Computed values

Ta$_2$SiB (space group P6$_3$/mmc, No. 194) / PET-OMat-S (machine-learned potential) / heat of formation -0.54 eV atom⁻¹
InAl$_3$P$_4$ (space group Cm, No. 8) / GAM / heat of formation -0.01 eV atom⁻¹
V$_3$Mo$_3$Ge$_2$Si (space group P$\bar{6}$2m, No. 189) / r²SCAN+SOC / heat of formation -0.29 eV atom⁻¹
HfTiPd (space group P4/nmm, No. 129) / GGA-PBEsol / heat of formation -0.48 eV atom⁻¹
Ge$_3$S$_2$Se$_4$ (space group P$\bar{3}$m1, No. 164) / r²SCAN (remark: doubtful: it includes the strain energy of another functional's geometry) / heat of formation -0.18 eV atom⁻¹
LiZn$_2$GaO$_4$ (space group I$\bar{4}$2m, No. 121) / HSE / heat of formation -1.84 eV atom⁻¹
TiCoSi (space group P$\bar{6}$2m, No. 189) / LDA (remark: doubtful: it includes the strain energy of another functional's geometry) / heat of formation -0.88 eV atom⁻¹
ScTaB$_2$ (space group Amm2, No. 38) / SevenNet-l3i5 (machine-learned potential) / heat of formation -0.62 eV atom⁻¹